## HfBr2I2 (Cmmm), on the lattice of PtBr2I2
LDA results
theoretical smallest direct gap: 0.588 eV

## Cr2MoTe6 (C2/m)
PBEsol+DMFT results
largest lasting moment of a d shell in the paramagnet: 2.934 μB
largest instantaneous moment of a d shell: 3.258 μB

## LaY2Co2B2O3 (I4/mmm)
LDA results
density of states within about 0.2 eV of the Fermi level: 0.322 states/eV per atom

## HfSnPt2S8 (P2/m)
r²SCAN+rVV10 results
formation energy: -0.84 eV per atom

## PdAgZnIn (F-43m)
mBEEF results
volume: 16.5 Å³ per atom

## CdAuSb (P63mc)
WC results
theoretical band gap: 0.00 eV

## Sn2GeTeSe3 (P1), P1 site ordering, fraction of unlike pairs = 46%
PBEsol results
density of states within about 0.4 eV of the Fermi level: 0.348 states/eV per atom
energy relative to the Cm order: -4.207 meV/atom

## Sr2Zr3O8 (C2/m)
MACE-MPA-0 (machine-learned potential) results
remark: without LO-TO splitting
highest zone-center phonon frequency: 589 cm⁻¹

## NiMo8 (I4/mmm)
PET-OMat-S (machine-learned potential) results
bulk modulus: 233 GPa

## MgTi3Ru4 (R-3m), (0001) in-plane biaxial strain of +1%
r2SCAN results
strain normal to the (0001) plane: -1.006 %

## double perovskite strontium aluminum niobate
HSE06 results
bulk modulus: 186 GPa

## Mg3HgZn3O7 (R3m)
MS1 results
remark: doubtful: it includes the strain energy of another functional's geometry
formation energy: -1.79 eV per atom